Simulation summary

AuCd-type NbPt; r²SCAN-L; enthalpy of formation: -0.61 eV atom⁻¹
Ag2Cr2TiSe6 (P-31m, #162); MACE-MPA-0 (machine-learned potential); enthalpy of formation: -0.53 eV atom⁻¹
Lu2CuO4 (I4/mmm, #139); PBEsol; enthalpy of formation: -2.69 eV atom⁻¹
SrV2O6 (P-31m); TM; enthalpy of formation: -2.58 eV atom⁻¹
Co3PdNi2 (P2/m); HSE06; enthalpy of formation: -0.23 eV atom⁻¹
RbLiAg2Se2 (C2/m, #12); PET-OMat-S (machine-learned potential); enthalpy of formation: -0.65 eV atom⁻¹
HfTiSSe3 (Pm, #6); rev-vdW-DF2; enthalpy of formation: -1.32 eV atom⁻¹
Mo2ReS4Se2 (Cm, #8); LDA (remark: doubtful: it includes the strain energy of another functional's geometry); enthalpy of formation: -0.79 eV atom⁻¹
HfTiMo2O10 (P-1, #2); HSE06; enthalpy of formation: -2.50 eV atom⁻¹
AlMo (C2/m, #12); PBEsol; enthalpy of formation: -0.13 eV atom⁻¹
Au2Al2C3 (R3m); AM05; enthalpy of formation: 0.91 eV atom⁻¹
SrPd2SnP (I4mm, #107); SevenNet-l3i5 (machine-learned potential); enthalpy of formation: -0.75 eV atom⁻¹
Cs4Pd2Te3Se (C2/m, #12), Cm order with 0% unlike pairs; r²SCAN+rVV10; enthalpy of formation: -1.00 eV atom⁻¹
BaPbTa2S6 (P4/mmm, #123); PBEsol; enthalpy of formation: -1.06 eV atom⁻¹
Cr2MoSe4Te2 (P3m1, #156); BEEF-vdW (remark: not the ground state; doubtful); enthalpy of formation: -0.30 eV atom⁻¹
In2Ga3Al3As8 (P3m1, #156); r2SCAN; enthalpy of formation: -0.47 eV atom⁻¹
HfAu4Zn (C2/m); vdW-DF-cx (remark: doubtful: it includes the strain energy of another functional's geometry); enthalpy of formation: -0.41 eV atom⁻¹
C3H3IN2O3 (P21/m, #11); r²SCAN+D3(BJ); enthalpy of formation: -0.09 eV atom⁻¹
InSc2Ni (P4/mmm, #123); revTPSS (remark: doubtful: it includes the strain energy of another functional's geometry); enthalpy of formation: -0.48 eV atom⁻¹
MgZnPbVO6 (R3, #146); r²SCAN+rVV10 (remark: doubtful: it includes the strain energy of another functional's geometry); enthalpy of formation: -2.09 eV atom⁻¹
C4H4GaI3N2 (P-1, #2); r²SCAN+rVV10; enthalpy of formation: -0.27 eV atom⁻¹
Ni2Cu3Au3 (P2/m, #10); MACE-MPA-0 (machine-learned potential); enthalpy of formation: 0.07 eV atom⁻¹
In2GeO (I-42d, #122); SevenNet-l3i5 (machine-learned potential); enthalpy of formation: -0.47 eV atom⁻¹
Hf2TiPd2Ni2Sb4 (Pm, #6); BLYP (remark: doubtful: it includes the strain energy of another functional's geometry); enthalpy of formation: -0.33 eV atom⁻¹
ordered In0.125Sc0.875N (R-3m, #166); PBEsol; enthalpy of formation: -1.80 eV atom⁻¹
VTaMnGe (F-43m, #216); RPA@PBEsol (remark: doubtful: it includes the strain energy of another functional's geometry); enthalpy of formation: 0.03 eV atom⁻¹
BaFe2Si (P63/mmc, #194); LDA (remark: doubtful: it includes the strain energy of another functional's geometry); enthalpy of formation: -0.21 eV atom⁻¹
ZrPd8 (I4/mmm, #139); r2SCAN; enthalpy of formation: -0.45 eV atom⁻¹
Ru2Cu3PtAl6 (P4/mmm, #123); r2SCAN; enthalpy of formation: -0.59 eV atom⁻¹
Ga2Y3N5 (C2/m, #12); PBEsol; enthalpy of formation: -1.08 eV atom⁻¹
Ta2W2Ru (I4/mmm, #139); PBEsol; enthalpy of formation: -0.20 eV atom⁻¹
HfTiS3Se (Cm, #8); r²SCAN+D3(BJ); enthalpy of formation: -1.64 eV atom⁻¹